Simulation summary

With r2SCAN, we obtain for Cl on O's site in amorphous InGaZnO4 of low density (5.24 g/cm³) (at an O site originally bonded to Ga at 1.84 Å, Ga at 1.84 Å, Zn at 2.04 Å) (remark: a learned potential made the glass; not checked against measurements; one site in one model) a Fermi level, counted upwards from the conduction band minimum, at which the ion takes two electrons and parts into a neutral O vacancy and a distant ion (charge +1) of 0.29 eV.